Computed values

[LDA] SrVS3 [Cmc21]: reflectance at 58.4 nm by TDDFT = 5 %, reflectance at 30.4 nm by TDDFT = 0.32 %, depth of absorption at 58.4 nm by TDDFT = 14.7 nm, depth of absorption at 30.4 nm by TDDFT = 51.7 nm
[r²SCAN] CdZnSi2P4 [I-42m]: reflectance at 58.4 nm by TDDFT = 5.9 %, reflectance at 30.4 nm by TDDFT = 0.18 %, depth of absorption at 58.4 nm by TDDFT = 28.7 nm, depth of absorption at 30.4 nm by TDDFT = 51.3 nm
[r²SCAN] AgCaZn [Pnma, orthorhombic]: reflectance at 58.4 nm by TDDFT = 0.90 %, reflectance at 30.4 nm by TDDFT = 1.05 %, depth of absorption at 58.4 nm by TDDFT = 23.9 nm, depth of absorption at 30.4 nm by TDDFT = 16.1 nm
[r²SCAN] CaNiSi2 [Cmcm, orthorhombic]: reflectance at 58.4 nm by TDDFT = 2.9 %, reflectance at 30.4 nm by TDDFT = 1.02 %, depth of absorption at 58.4 nm by TDDFT = 27.5 nm, depth of absorption at 30.4 nm by TDDFT = 25.0 nm
[r²SCAN] FKNb4O5 [P4/mmm, tetragonal]: reflectance at 58.4 nm by TDDFT = 8.2 %, reflectance at 30.4 nm by TDDFT = 3.31 %, depth of absorption at 58.4 nm by TDDFT = 8.3 nm, depth of absorption at 30.4 nm by TDDFT = 7.5 nm
[r²SCAN] MgIrO4 [Cmmm]: reflectance at 58.4 nm by TDDFT = 13.1 %, reflectance at 30.4 nm by TDDFT = 1.2 %, depth of absorption at 58.4 nm by TDDFT = 6.6 nm, depth of absorption at 30.4 nm by TDDFT = 14.6 nm
[r²SCAN] Ba4FeIrO8 [Cmmm, orthorhombic]: reflectance at 58.4 nm by TDDFT = 13.5 %, reflectance at 30.4 nm by TDDFT = 1.39 %, depth of absorption at 58.4 nm by TDDFT = 5.5 nm, depth of absorption at 30.4 nm by TDDFT = 23.0 nm
[LDA] Mo2O6V [P42/mnm, tetragonal]: reflectance at 58.4 nm by TDDFT = 11.61 %, reflectance at 30.4 nm by TDDFT = 1.78 %, depth of absorption at 58.4 nm by TDDFT = 6.6 nm, depth of absorption at 30.4 nm by TDDFT = 9.3 nm
[LDA] Cl5Cs2IrO [I4mm, tetragonal]: reflectance at 58.4 nm by TDDFT = 10.2 %, reflectance at 30.4 nm by TDDFT = 0.38 %, depth of absorption at 58.4 nm by TDDFT = 10.5 nm, depth of absorption at 30.4 nm by TDDFT = 72.3 nm
[r²SCAN] Ge3Sc5 [P63/mcm, hexagonal]: reflectance at 58.4 nm by TDDFT = 1.5 %, reflectance at 30.4 nm by TDDFT = 2.67 %, depth of absorption at 58.4 nm by TDDFT = 101.4 nm, depth of absorption at 30.4 nm by TDDFT = 8.1 nm
[LDA] AsBSi2 [I-42d, tetragonal]: reflectance at 58.4 nm by TDDFT = 9.7 %, reflectance at 30.4 nm by TDDFT = 0.24 %, depth of absorption at 58.4 nm by TDDFT = 45.7 nm, depth of absorption at 30.4 nm by TDDFT = 106.0 nm
[r²SCAN] Cu2InBS4 [I-42m]: reflectance at 58.4 nm by TDDFT = 9.9 %, reflectance at 30.4 nm by TDDFT = 0.29 %, depth of absorption at 58.4 nm by TDDFT = 13.0 nm, depth of absorption at 30.4 nm by TDDFT = 40.7 nm